DFT results

| crystal | symmetry | system | functional | result |
|---|---|---|---|---|
| CoTiSi | P-62m, hexagonal | point defect Au_{Si} (next to 6 Co and 3 Ti), x_Au = 16.7% | r2SCAN | lattice parameter a 5.957 angstrom; c 3.851 angstrom; average bond length at the dopant site (9 nearest neighbors) 2.536 angstrom; volume change per atom 3.472 % |
| Ti3Nb3Al10 | Cmmm | Hf substituting for Nb (next to 12 Al), 1 in 6 | HSE06 | average DOS within approximately ±0.4 eV of the Fermi level 0.373 states/eV per atom |